We ran r²SCAN on Hf₂NiS₄ [Fd-3m] and found that its volume-specific absorption cross-section σ_abs/V of a small sphere in H₂O (400–700 nm) is 19 μm²/μm³ and its volume-specific absorption cross-section σ_abs/V of a small sphere in H₂O (700–1350 nm) is 6.7 μm²/μm³.

We ran r²SCAN on SrZn2GeSi [I4mm] and found that its volume-specific absorption cross-section σ_abs/V of a small sphere in H₂O (400–700 nm) is 9.6 μm²/μm³ and its volume-specific absorption cross-section σ_abs/V of a small sphere in H₂O (700–1350 nm) is 4.6 μm²/μm³.